{"formula": "tetragonal BiCuSeO", "sg": "P4/nmm", "case": "at 5 GPa", "experimental value": "BiCuSeO (ZrCuSiAs type, P4/nmm) at ambient pressure: band gap 0.8 eV", "xc": "DFT-HSE06", "calculated band gap [eV]": 1.24}
{"formula": "trigonal Na₂LiClBr₂", "sg": "P3m1", "case": "-3% biaxial strain in the (0001) plane", "xc": "HSE06@PBE", "calculated band gap [eV]": 5.35}
{"formula": "monoclinic Pb₄SSeTe₂", "sg": "Pm", "xc": "r2SCAN+rVV10", "formation energy [eV per atom]": -0.55}
{"formula": "cubic CsSb₂", "sg": "Fd-3m", "xc": "PET-OMAD-S (machine-learned potential)", "volume [Å³ per atom]": 32.8}
{"formula": "spinel V₃O₄", "case": "+2.4% biaxial strain in the (001) plane", "xc": "MS2", "volume [Å³ per atom]": 11.0}
{"formula": "monoclinic Ga₃AlN₄", "sg": "Pm", "xc": "DFT-PBE", "mean electron effective mass [electron masses]": 0.20}
{"formula": "NiRu3Si8", "sg": "Pm-3m", "xc": "BLYP", "calculated band gap [eV]": 0.00}
{"formula": "orthorhombic Sb₂S₃ (antimony(III) sulfide)", "sg": "Pnma", "experimental value": "formation enthalpy -158 kJ/mol, or -0.328 eV/atom (orthorhombic)", "xc": "r2SCAN+D3(BJ)", "remark": "doubtful: it includes the strain energy of another functional's geometry", "formation energy [eV per atom]": -0.37}
{"formula": "monoclinic Na₄SiCS₆", "sg": "C2", "xc": "DFT-PBEsol", "formation energy [eV per atom]": -0.70}
{"formula": "hexagonal AgLiSO₄", "sg": "P6₃", "case": "on the lattice of KLiSO4", "xc": "HSE06@PBE", "calculated smallest direct gap [eV]": 4.593}
{"formula": "trigonal ZnCdTe₂", "sg": "P3m1", "case": "-1.5% uniaxial strain along [11-20]", "xc": "DFT-PBE", "hole mass (harmonic mean over directions) [m_e]": 0.217, "energy relative to the unstrained cell [meV/atom]": 1.144, "uniaxial stress, positive in tension [GPa]": -0.679}
{"formula": "orthorhombic Zr₄HfO₁₀", "sg": "Immm", "case": "at 6 GPa", "xc": "DFT-HSE06", "calculated band gap [eV]": 5.09}